RbKNaSb (110) surface (F-43m, #216), 8.6 Å slab by DFT-HSE06 => electron affinity 1.72 eV
SrZnCl4 (001) surface (I4_1/a, #88), 3.6 Å slab by DFT-HSE06 => electron affinity 2.48 eV
BaAl2S4, (100) film, ~8 Å thick, indexed on the ordered crystal's axes, outermost S replaced by O by DFT-PBEsol => electron affinity 2.47 eV
RbGaSbH (11-20) surface (P3m1, #156), 6.5 Å slab by N12 => electron affinity 2.29 eV
HgSn3SbP (010) surface (P2_1/m, #11), 4.0 Å slab by DFT-HSE06 (remark: doubtful: this k-mesh is coarse for a metal) => electron affinity 4.23 eV
1T-PtSe2 (P-3m1), sheet, 2 layers by rev-vdW-DF2 => electron affinity 4.86 eV
In3As2Sb (010) surface (Cmc2_1, #36), 11.4 Å slab by DFT-PBEsol => electron affinity 4.26 eV
ScPS4, Pb on the Sc site in a sheet, site fraction 1/6 by r²SCAN+rVV10 => electron affinity 6.29 eV